Calculated properties

1. bismuth selenide Bi2Se3, two-dimensional (2D) nanosheet: PBE+D3(BJ) mean 2D Young's modulus 65.41 N/m
2. SbOBr, two-dimensional (2D) nanosheet: SevenNet-0 (machine-learned potential) mean 2D Young's modulus 37.91 N/m